Relaxed structures from a DFT study of Cd on Zn's site at the Te core of the 30° Shockley partial in ZnTe (F-43m)

They can include metastable forms and reference structures, such as a clean host or a free molecule. Learned potentials proposed many of the starting structures, and made any amorphous part.

The defect in the dipole's cell (CdTe288Zn287), relaxed in r2SCAN:
576
Lattice="23.1802 -21.2111 1.0321 21.8721 21.2111 -1.1864 0 0 17.2967" pbc="T T T"
Zn 14.386 10.987 -0.458
Zn 29.393 11.08 -0.52
Te 29.398 13.702 -0.478
Te 16.927 6.581 -0.396
Zn 19.42 7.47 -0.354
Zn 26.925 7.534 -0.408
Te 19.41 10.125 -0.383
Te 26.91 10.167 -0.426
Zn 21.906 11.019 -0.375
Te 14.415 13.658 -0.447
Zn 16.928 14.53 -0.366
Zn 24.423 14.57 -0.378
Zn 24.513 3.983 -0.265
Te 24.452 6.624 -0.348
Te 21.924 13.667 -0.35
Te 24.465 17.213 -0.302
Zn 19.506 18.087 -0.261
Zn 22.24 0.44 -0.064
Zn 29.672 0.511 -0.067
Te 19.782 -0.455 -0.043
Te 27.245 -0.448 -0.05
Zn 14.795 0.325 -0.022
Te 24.945 -3.972 0.124
Zn 19.912 -3.096 0.117
Te 17.444 -3.989 0.189
Zn 27.434 -3.1 0.152
Te 32.583 -3.913 0.278
Te 15.023 -7.536 0.375
Zn 32.565 -6.61 0.37
Zn 12.512 -3.119 0.362
Zn 10.024 -6.612 0.607
Zn 35.122 -3.142 0.648
Te 10.013 -4.004 0.678
Te 40.165 -4.021 0.743
Zn 5.098 -3.082 0.823
Te 35.36 -0.452 0.945
Te 42.816 -0.465 0.907
Te 5.196 -0.433 0.934
Zn 40.359 0.448 0.959
Zn 2.745 0.459 1.028
Te 40.548 3.09 1.178
Zn 5.511 3.983 1.26
Zn 35.689 4.102 1.332
Te 35.677 6.709 1.409
Zn 33.17 0.737 1.537
Te 10.651 3.119 1.49
Zn 8.1 7.478 1.457
Te 33.18 3.294 1.6
Zn 30.653 7.595 1.615
Te 30.652 10.211 1.627
Zn 13.178 3.919 1.693
Te 13.157 6.591 1.66
Te 28.192 6.656 1.75
Te 15.652 10.125 1.717
Zn 25.652 11.044 1.744
Zn 28.153 14.584 1.698
Cd 11.081 0.297 1.824
Zn 28.224 4.027 1.824
Te 20.697 6.606 1.819
Zn 15.658 7.461 1.751
Zn 23.182 7.499 1.812
Te 23.163 10.143 1.786
Zn 18.154 11.002 1.775
Te 18.177 13.659 1.797
Te 25.659 13.681 1.774
Zn 20.683 14.549 1.818
Te 18.282 3.068 1.874
Te 25.782 3.092 1.908
Zn 20.761 3.957 1.902
Te 20.734 17.199 1.892
Zn 23.244 18.109 1.873
Te 23.513 -0.45 2.114
Te 30.972 -0.436 2.122
Zn 18.501 0.425 2.101
Zn 25.97 0.455 2.091
Te 16.054 -0.474 2.183
Te 26.151 -18.101 2.276
Zn 21.182 -17.212 2.308
Te 21.185 -3.978 2.287
Te 28.737 -3.962 2.339
Zn 23.663 -3.095 2.271
Te 21.251 -14.568 2.388
Te 28.749 -14.568 2.391
Zn 23.757 -13.678 2.367
Te 23.777 -11.027 2.394
Zn 26.28 -10.151 2.409
Zn 18.789 -10.141 2.437
Te 18.761 -7.506 2.421
Te 26.273 -7.494 2.379
Zn 21.246 -6.621 2.368
Zn 28.775 -6.63 2.428
Zn 16.177 -3.11 2.351
Zn 31.244 -3.115 2.388
Zn 16.312 -13.654 2.48
Te 31.298 -11.056 2.493
Te 16.298 -11.032 2.522
Zn 13.766 -6.648 2.543
Te 13.727 -4.035 2.52
Zn 33.807 -10.192 2.603
Te 33.823 -7.506 2.557
Zn 11.282 -10.134 2.688
Te 11.271 -7.518 2.741
Zn 36.344 -6.674 2.742
Te 36.394 -4 2.813
Zn 8.802 -3.11 2.891
Zn 38.931 -3.134 2.91
Te 6.299 -4 2.967
Te 39.088 -0.47 3.105
Zn 6.387 0.488 3.122
Zn 36.662 0.505 3.13
Zn 44.076 0.451 3.079
Te 8.774 -0.5 3.235
Te 1.485 -0.446 3.181
Te 6.754 3.119 3.433
Zn 39.354 4.01 3.355
Te 36.846 3.125 3.466
Zn 9.332 3.952 3.602
Zn 34.428 7.585 3.593
Te 9.339 6.62 3.651
Zn 31.884 4.137 3.781
Te 31.924 6.739 3.76
Zn 11.869 7.443 3.803
Te 11.88 10.127 3.756
Zn 29.392 11.078 3.805
Te 29.394 13.7 3.846
Te 14.494 3.041 3.921
Te 16.929 6.591 3.932
Zn 26.925 7.533 3.916
Te 19.411 10.128 3.943
Te 26.909 10.166 3.898
Zn 14.388 10.991 3.871
Te 14.416 13.661 3.88
Zn 24.423 14.571 3.947
Te 29.489 3.129 3.993
Zn 16.983 3.932 4.014
Te 24.451 6.623 3.977
Zn 19.423 7.474 3.974
Zn 21.908 11.02 3.951
Te 21.924 13.668 3.975
Zn 16.93 14.531 3.959
Te 24.463 17.214 4.023
Te 22.047 3.081 4.081
Zn 24.513 3.983 4.059
Zn 19.506 18.088 4.064
Te 12.377 -0.547 4.33
Te 19.781 -0.457 4.277
Te 27.245 -0.448 4.274
Zn 14.788 0.413 4.343
Zn 22.239 0.44 4.257
Zn 29.673 0.511 4.257
Zn 24.916 -17.212 4.442
Te 24.946 -3.973 4.448
Zn 19.913 -3.098 4.44
Te 22.399 -18.111 4.459
Te 24.993 -14.56 4.524
Te 22.509 -7.501 4.532
Zn 25.002 -6.625 4.532
Te 17.446 -3.992 4.513
Zn 27.435 -3.1 4.476
Te 17.524 -14.568 4.627
Zn 20.024 -13.674 4.56
Zn 27.51 -13.685 4.552
Te 20.032 -11.033 4.592
Te 27.536 -11.024 4.576
Zn 30.049 -10.162 4.644
Zn 22.528 -10.148 4.557
Te 30.057 -7.487 4.606
Zn 17.501 -6.625 4.586
Te 32.583 -3.913 4.602
Zn 15.045 -10.154 4.694
Te 15.024 -7.534 4.691
Zn 32.566 -6.609 4.695
Zn 12.482 -3.135 4.701
Te 12.541 -11.01 4.83
Zn 10.026 -6.643 4.934
Te 10.011 -4.03 5.025
Zn 35.122 -3.141 4.972
Te 40.165 -4.02 5.068
Zn 5.096 -3.084 5.149
Te 42.816 -0.464 5.229
Te 35.361 -0.451 5.269
Te 5.163 -0.432 5.287
Zn 40.358 0.447 5.283
Zn 10.15 0.345 5.445
Zn 2.716 0.465 5.367
Te 40.548 3.09 5.502
Zn 5.501 3.99 5.594
Zn 35.69 4.101 5.656
Te 35.678 6.709 5.732
Te 10.572 3.008 5.766
Zn 8.09 7.497 5.803
Zn 33.171 0.737 5.86
Te 33.18 3.294 5.923
Zn 30.653 7.593 5.939
Zn 13.133 3.826 6.033
Te 13.123 6.527 5.987
Te 15.639 10.101 6.042
Te 30.652 10.209 5.952
Zn 28.156 14.591 6.025
Zn 28.224 4.026 6.148
Te 20.699 6.606 6.145
Te 28.192 6.655 6.074
Zn 15.626 7.428 6.078
Zn 23.184 7.5 6.137
Te 23.165 10.144 6.111
Zn 18.143 10.989 6.1
Zn 25.654 11.046 6.069
Te 18.172 13.649 6.121
Te 25.662 13.684 6.099
Zn 20.677 14.543 6.142
Te 18.286 3.066 6.202
Te 25.782 3.091 6.232
Zn 20.763 3.958 6.227
Te 20.73 17.195 6.217
Zn 23.24 18.104 6.2
Te 23.511 -0.451 6.436
Te 30.974 -0.436 6.446
Zn 18.505 0.42 6.421
Zn 25.969 0.454 6.415
Te 16.058 -0.468 6.511
Te 26.142 -18.097 6.602
Zn 21.182 -17.212 6.632
Te 21.185 -3.979 6.61
Zn 23.663 -3.096 6.594
Te 21.251 -14.568 6.712
Te 28.745 -14.562 6.721
Zn 23.757 -13.678 6.691
Te 23.778 -11.028 6.718
Zn 26.281 -10.151 6.734
Te 18.762 -7.507 6.744
Te 26.274 -7.494 6.703
Zn 21.247 -6.622 6.691
Te 28.737 -3.963 6.663
Zn 16.167 -3.108 6.665
Zn 31.244 -3.115 6.713
Zn 16.312 -13.653 6.803
Te 16.298 -11.031 6.842
Te 31.294 -11.043 6.826
Zn 18.79 -10.141 6.76
Zn 28.776 -6.631 6.752
Te 13.725 -4.042 6.85
Zn 33.807 -10.187 6.931
Te 33.823 -7.503 6.883
Zn 13.773 -6.65 6.861
Zn 11.283 -10.14 7.013
Te 11.277 -7.525 7.069
Zn 36.344 -6.673 7.068
Te 36.394 -3.999 7.138
Zn 8.811 -3.087 7.225
Zn 38.931 -3.133 7.234
Te 6.308 -3.99 7.292
Te 39.088 -0.469 7.429
Zn 44.063 0.452 7.408
Te 1.469 -0.45 7.514
Te 8.844 -0.471 7.539
Zn 6.425 0.452 7.456
Zn 36.662 0.505 7.454
Zn 39.354 4.009 7.679
Te 6.735 3.1 7.76
Te 36.846 3.125 7.791
Zn 9.31 3.901 7.908
Zn 34.429 7.582 7.917
Te 9.338 6.583 7.968
Zn 31.884 4.136 8.105
Te 31.924 6.737 8.084
Zn 11.862 7.429 8.125
Te 11.876 10.114 8.078
Zn 29.391 11.076 8.129
Te 14.482 3.003 8.247
Zn 26.925 7.532 8.241
Te 26.908 10.165 8.223
Zn 14.384 10.984 8.194
Te 14.413 13.655 8.203
Te 29.394 13.698 8.17
Te 29.489 3.128 8.316
Zn 16.963 3.918 8.334
Te 16.92 6.579 8.255
Te 24.451 6.623 8.301
Zn 19.415 7.468 8.297
Te 19.407 10.123 8.266
Zn 21.904 11.017 8.274
Te 21.922 13.665 8.299
Zn 16.927 14.527 8.283
Zn 24.421 14.568 8.272
Te 24.463 17.21 8.347
Te 22.048 3.08 8.406
Zn 24.513 3.982 8.384
Zn 19.503 18.086 8.388
Te 12.381 -0.611 8.465
Te 19.781 -0.458 8.599
Te 27.247 -0.449 8.596
Zn 22.238 0.439 8.58
Zn 29.674 0.51 8.58
Zn 14.74 0.355 8.691
Te 22.395 -18.111 8.785
Zn 24.912 -17.21 8.77
Te 17.442 -3.99 8.831
Te 24.947 -3.974 8.771
Zn 19.91 -3.099 8.762
Zn 27.435 -3.101 8.8
Te 17.525 -14.569 8.949
Te 24.99 -14.559 8.851
Zn 20.024 -13.675 8.884
Zn 27.505 -13.683 8.882
Te 20.032 -11.034 8.915
Te 27.534 -11.022 8.903
Zn 22.528 -10.149 8.881
Te 22.51 -7.502 8.856
Te 30.055 -7.483 8.934
Zn 17.5 -6.623 8.908
Zn 25.002 -6.626 8.856
Te 32.583 -3.913 8.927
Zn 15.046 -10.156 9.016
Zn 30.046 -10.157 8.976
Te 15.025 -7.538 9.012
Zn 32.565 -6.609 9.021
Zn 12.502 -3.106 9.071
Te 12.543 -11.015 9.154
Zn 10.024 -6.642 9.257
Te 10.023 -4.032 9.346
Zn 35.122 -3.141 9.297
Te 40.163 -4.023 9.392
Zn 5.096 -3.09 9.478
Te 35.361 -0.451 9.593
Te 42.81 -0.466 9.558
Te 5.165 -0.44 9.607
Zn 40.354 0.448 9.61
Zn 2.718 0.463 9.688
Zn 10.371 0.345 9.78
Te 40.546 3.091 9.828
Zn 5.5 3.983 9.926
Zn 35.689 4.101 9.981
Te 10.593 3.019 10.084
Te 35.677 6.708 10.057
Zn 8.095 7.476 10.122
Zn 33.17 0.736 10.185
Te 33.18 3.293 10.248
Te 13.128 6.531 10.31
Zn 30.653 7.592 10.263
Te 30.652 10.207 10.275
Zn 28.157 14.588 10.35
Zn 13.143 3.835 10.352
Te 28.192 6.655 10.398
Zn 15.629 7.429 10.402
Te 15.64 10.101 10.366
Te 23.162 10.142 10.434
Zn 18.142 10.989 10.424
Zn 25.652 11.045 10.393
Te 18.171 13.648 10.445
Te 25.662 13.682 10.422
Te 18.281 3.063 10.521
Zn 28.225 4.026 10.472
Te 20.695 6.604 10.467
Zn 23.18 7.499 10.46
Zn 20.677 14.542 10.466
Te 20.729 17.194 10.54
Zn 23.238 18.104 10.523
Te 25.783 3.091 10.556
Zn 20.758 3.955 10.55
Zn 18.502 0.418 10.744
Zn 25.973 0.454 10.736
Te 16.061 -0.478 10.839
Te 23.518 -0.451 10.755
Te 30.972 -0.436 10.771
Te 26.14 -18.1 10.927
Te 21.187 -3.981 10.931
Zn 23.664 -3.097 10.917
Zn 21.18 -17.211 10.959
Te 21.249 -14.567 11.038
Te 28.745 -14.568 11.045
Zn 23.755 -13.678 11.019
Te 23.775 -11.027 11.044
Te 26.272 -7.494 11.03
Zn 21.247 -6.623 11.014
Te 28.736 -3.962 10.989
Zn 16.173 -3.113 10.993
Zn 31.243 -3.115 11.038
Zn 16.313 -13.658 11.126
Te 31.295 -11.058 11.147
Zn 26.279 -10.151 11.061
Zn 18.789 -10.143 11.083
Te 18.762 -7.509 11.065
Zn 28.773 -6.63 11.08
Te 16.299 -11.036 11.163
Te 33.822 -7.51 11.206
Zn 13.776 -6.665 11.186
Te 13.739 -4.062 11.186
Zn 33.806 -10.196 11.255
Zn 11.283 -10.143 11.337
Te 11.277 -7.53 11.39
Zn 36.342 -6.677 11.391
Te 36.393 -4.002 11.462
Zn 8.819 -3.095 11.539
Te 6.312 -3.995 11.616
Zn 38.93 -3.135 11.559
Zn 44.067 0.451 11.732
Te 1.472 -0.451 11.837
Te 8.866 -0.471 11.77
Te 39.086 -0.471 11.755
Zn 6.442 0.448 11.768
Zn 36.661 0.505 11.78
Zn 39.353 4.011 12.005
Te 6.747 3.094 12.084
Te 36.845 3.125 12.116
Zn 9.327 3.891 12.239
Zn 34.427 7.582 12.242
Te 9.342 6.575 12.292
Zn 31.884 4.135 12.43
Te 31.923 6.736 12.409
Te 11.877 10.111 12.402
Zn 11.864 7.424 12.45
Te 26.907 10.164 12.546
Zn 14.384 10.982 12.518
Zn 29.39 11.076 12.452
Te 14.413 13.654 12.527
Te 29.393 13.696 12.495
Te 14.485 3.003 12.569
Te 29.488 3.128 12.641
Te 16.921 6.578 12.579
Te 24.451 6.623 12.624
Zn 19.415 7.468 12.621
Zn 26.925 7.532 12.564
Te 19.407 10.122 12.59
Zn 21.903 11.016 12.598
Te 21.921 13.664 12.622
Zn 16.927 14.527 12.607
Zn 24.421 14.567 12.595
Te 22.049 3.08 12.728
Zn 16.965 3.916 12.657
Zn 24.513 3.983 12.707
Te 24.461 17.209 12.668
Zn 19.504 18.086 12.713
Te 12.371 -0.608 12.795
Te 19.8 -0.46 12.912
Te 27.244 -0.448 12.922
Zn 22.252 0.44 12.9
Zn 29.672 0.51 12.906
Zn 14.733 0.353 13.005
Te 22.397 -18.111 13.11
Zn 24.915 -17.212 13.099
Te 24.944 -3.972 13.096
Zn 19.916 -3.102 13.086
Zn 27.433 -3.099 13.125
Te 24.992 -14.561 13.176
Zn 20.022 -13.673 13.209
Zn 27.509 -13.688 13.209
Te 20.029 -11.032 13.241
Te 27.535 -11.026 13.228
Zn 22.525 -10.147 13.207
Te 22.507 -7.5 13.182
Zn 17.504 -6.631 13.231
Zn 24.999 -6.624 13.182
Te 17.453 -4 13.153
Te 17.522 -14.567 13.276
Zn 15.048 -10.169 13.339
Zn 30.049 -10.167 13.299
Te 15.032 -7.554 13.333
Te 30.056 -7.491 13.257
Zn 32.564 -6.611 13.343
Te 32.582 -3.914 13.25
Zn 12.499 -3.108 13.38
Te 12.541 -11.014 13.48
Zn 10.025 -6.644 13.575
Zn 35.121 -3.142 13.621
Te 10.023 -4.039 13.663
Te 40.164 -4.024 13.717
Zn 5.096 -3.093 13.798
Te 35.359 -0.452 13.918
Te 42.813 -0.466 13.882
Te 5.179 -0.446 13.917
Zn 40.356 0.448 13.933
Zn 2.735 0.46 14.006
Zn 10.275 0.286 14.061
Te 40.547 3.09 14.152
Zn 5.517 3.974 14.256
Zn 35.689 4.101 14.306
Te 10.599 2.98 14.403
Te 35.677 6.709 14.382
Zn 33.169 0.736 14.51
Zn 8.104 7.467 14.45
Te 33.18 3.293 14.572
Te 13.128 6.523 14.634
Zn 30.652 7.593 14.587
Te 30.65 10.208 14.6
Zn 13.142 3.821 14.677
Te 28.191 6.655 14.722
Zn 15.627 7.427 14.725
Te 15.64 10.1 14.689
Zn 18.143 10.988 14.748
Zn 25.652 11.044 14.717
Te 25.659 13.68 14.746
Zn 28.153 14.587 14.674
Te 18.288 3.066 14.845
Zn 28.224 4.026 14.797
Te 20.699 6.607 14.79
Zn 23.183 7.499 14.784
Te 23.163 10.143 14.758
Te 18.172 13.649 14.769
Zn 20.678 14.543 14.79
Zn 23.242 18.104 14.846
Te 25.781 3.091 14.88
Zn 20.762 3.959 14.873
Te 20.732 17.194 14.864
Te 16.111 -0.484 15.124
Te 23.512 -0.449 15.086
Te 30.972 -0.436 15.095
Zn 18.54 0.424 15.054
Zn 25.969 0.455 15.064
Zn 23.663 -3.094 15.243
Te 26.151 -18.102 15.251
Zn 21.181 -17.211 15.282
Zn 23.755 -13.678 15.341
Zn 21.245 -6.62 15.341
Te 21.185 -3.978 15.261
Te 28.736 -3.963 15.312
Zn 16.178 -3.119 15.309
Te 21.249 -14.567 15.361
Te 28.751 -14.575 15.37
Te 23.775 -11.027 15.367
Zn 26.279 -10.151 15.383
Zn 18.787 -10.141 15.41
Te 18.76 -7.506 15.395
Te 26.272 -7.493 15.352
Zn 28.774 -6.63 15.401
Zn 31.243 -3.115 15.361
Zn 16.311 -13.654 15.454
Te 31.298 -11.065 15.472
Te 16.297 -11.032 15.496
Te 33.822 -7.508 15.529
Zn 13.778 -6.686 15.502
Te 13.75 -4.087 15.485
Zn 33.805 -10.193 15.576
Zn 11.28 -10.137 15.663
Te 11.272 -7.524 15.718
Zn 36.343 -6.675 15.714
Te 36.393 -4 15.786
Zn 8.791 -3.056 15.823
Te 6.303 -4.001 15.939
Zn 38.93 -3.134 15.882
Te 8.917 -0.49 16.137
Te 39.087 -0.47 16.079
Zn 6.516 0.402 16.059
Zn 36.661 0.505 16.104
Zn 44.074 0.45 16.054
Te 1.481 -0.451 16.156
Zn 39.353 4.01 16.329
Te 6.758 3.071 16.41
Te 36.845 3.125 16.44
Zn 9.334 3.848 16.546
Te 9.351 6.554 16.618
Zn 34.427 7.585 16.566
Te 31.923 6.738 16.733
Te 11.877 10.119 16.723
Zn 31.884 4.137 16.754
Zn 11.863 7.434 16.765
Te 14.489 2.996 16.899
Te 12.45 -0.637 16.965
Te 29.488 3.128 16.965
Zn 16.963 3.918 16.977
Te 22.048 3.081 17.053
Te 22.399 -18.112 17.433
Zn 24.918 -17.214 17.417
Te 24.992 -14.561 17.497
Zn 20.023 -13.674 17.533
Zn 27.509 -13.685 17.526
Te 27.535 -11.024 17.549
Zn 22.527 -10.147 17.53
Te 22.508 -7.5 17.506
Zn 25.001 -6.624 17.505
Te 17.524 -14.568 17.6
Te 20.03 -11.033 17.565
Zn 30.049 -10.162 17.617
Te 30.056 -7.487 17.578
Zn 17.498 -6.623 17.56
Zn 15.045 -10.155 17.672
Te 12.541 -11.011 17.804
